First-principles data

Crystal, Symmetry, System, Method, Remark, Result
Ag2GaS3, Cc, "(010) surface, 17.9 Å film", LDA, -, work function φ 6.08 eV
MoZrTe4, Cm, "2D sheet, 1 layer", r2SCAN+rVV10, -, work function φ 5.38 eV
SrAlVO5, C2/c, "neutral O vacancy (3-fold site), 32-atom cell, from the pure elements", HSE06, -, formation energy 2.91 eV
LuWN3, C2/c, -, SevenNet-l3i5 (machine-learned potential), -, bulk modulus K 110 GPa
(110)-oriented ZnAu2Y3 surface, P4/mmm, 5.0 Å film, HSEsol, -, work function φ 3.46 eV
Ca4Po3Te, Pm-3m, -, PBEsol, -, electron effective mass m* 0.33 m₀
Ba6Pt2Au, P-31m, "neutral Au-on-Pt antisite, 27-atom cell, from the pure elements", HSE06, doubtful: it includes the strain energy of another functional's geometry, formation energy 0.76 eV
ordered PtS0.2Se0.8Te, P3m1, "neutral Se vacancy defect (Vac_Se) (site 2 of 4), 45-atom cell, from the pure elements", r2SCAN+rVV10, -, formation energy 1.36 eV